{"formula": "amorphous In-Zn-O with In:Zn = 1:2", "case": "O atom (neighbours Zn at 2.02 Å (which has 4 O), In at 2.12 Å (5 O), Zn at 2.16 Å (5 O), In at 2.19 Å (4 O); 2.85 Å from the defect) at an O vacancy (charge 0; the missing O was bonded to 2 In and 1 Zn; nearest metals Zn at 1.6 Å, In at 1.7 Å, In at 1.8 Å, In at 3.3 Å and Zn at 3.6 Å)", "xc": "LAK with a full core hole on r²SCAN geometries", "remark": "such values missed their lab check; a learned potential made the glass", "E_onset(with defect) − E_onset(without defect) for the same atom's O K-edge absorption [eV]": -0.34, "O K-edge XANES centroid shift (same atom, with defect minus without) [eV]": -0.07}
{"formula": "clean hexagonal La2O3(0001)", "case": "Cl atom (bonded to Hf, and to La of the surface; one of 2 alike) of intact adsorbed HfCl4, adsorbate coverage of 0.83 per nm²", "xc": "PBEsol ΔSCF on r²SCAN+rVV10 geometries", "remark": "its lab check passed, but had no case like this; a little less sure, as it converged slowly", "Cl 2p3/2 core ionization energy (relative to the vacuum level of the surface with no adsorbate, calibrated using one experimental peak) [eV]": 203.45}